Rb5GeP3 (Pnma) was studied in r2SCAN+rVV10, where its calculated minimum direct band gap equals 1.21 eV.
Co1 Mg1 O6 Y2 (#148) was studied in HSE, where its calculated minimum direct band gap equals 2.70 eV.